Simulation summary

compound & symmetry & system & theory & remark & result \\
\hline
Fe3Al2Si & P63/mmc & - & DFT-PBEsol & - & unit cell dimension a 4.781 Å; unit-cell parameter c 7.270 Å \\
YbAl2Si2 & P-3m1, no. 164 & neutral vacancy on the Al sublattice (V_{Al}), 30-atom cell, μi = μi(pure element) & DFT-r2SCAN & doubtful & ΔEf 2.01 eV \\
TiNb3Ga2 & - & (010) film, about 13 Å thick (on the ordered crystal's own axes), with Al for the outermost Ga & BEEF-vdW & - & computed Eg 0.00 eV \\
Ta2W2O11 & R-3m, no. 166 & 2D sheet, 2-layer & HSE06+D3(BJ) & - & computed minimum direct band gap 4.349 eV \\